Within r²SCAN, orthorhombic ZrPdSi (Pnma) (r2SCAN cell and atomic positions, with c > a > b) is found to have a ballistic conductance per area (across the (001) plane) of 0.0448 ×10¹⁵ S/m², a ballistic conductance per area (across the (100) plane) of 0.0452 ×10¹⁵ S/m², a ballistic conductance per area (across the (010) plane) of 0.0586 ×10¹⁵ S/m², a ballistic conductance per area (across the (110) plane) of 0.0569 ×10¹⁵ S/m², a ballistic conductance per area (across the (101) plane) of 0.0445 ×10¹⁵ S/m² and a ballistic conductance per area (across the (011) plane) of 0.0559 ×10¹⁵ S/m².

Within r2SCAN + spin-orbit coupling, post-perovskite NaIrO3 (DFT-r2SCAN optimised structure, a0 < c0 < b0) is found to have a ballistic conductance per area (across the (001) plane) of 0.301 ×10¹⁵ S/m², a ballistic conductance per area (across the (100) plane) of 0.505 ×10¹⁵ S/m², a ballistic conductance per area (across the (010) plane) of 0.0411 ×10¹⁵ S/m², a ballistic conductance per area (across the (110) plane) of 0.484 ×10¹⁵ S/m², a ballistic conductance per area (across the (101) plane) of 0.496 ×10¹⁵ S/m² and a ballistic conductance per area (across the (011) plane) of 0.250 ×10¹⁵ S/m².

Within HSE, tetragonal LaNi2Sn2 (P4/nmm) (structure optimized with r2SCAN) is found to have a ballistic conductance per area (across the (001) plane) of 0.456 ×10¹⁵ S/m², a ballistic conductance per area (across the (100) plane) of 0.579 ×10¹⁵ S/m², a ballistic conductance per area (across the (110) plane) of 0.597 ×10¹⁵ S/m², a ballistic conductance per area (across the (101) plane) of 0.584 ×10¹⁵ S/m² and a ballistic conductance per area (across the (111) plane) of 0.592 ×10¹⁵ S/m².

Within GGA-PBEsol, FeB-type YNi (relaxed using the r2SCAN functional, b the shortest axis and a the longest) is found to have a ballistic conductance per area (across the (001) plane) of 0.377 ×10¹⁵ S/m², a ballistic conductance per area (across the (100) plane) of 0.516 ×10¹⁵ S/m², a ballistic conductance per area (across the (010) plane) of 0.563 ×10¹⁵ S/m², a ballistic conductance per area (across the (110) plane) of 0.575 ×10¹⁵ S/m², a ballistic conductance per area (across the (101) plane) of 0.444 ×10¹⁵ S/m² and a ballistic conductance per area (across the (011) plane) of 0.502 ×10¹⁵ S/m².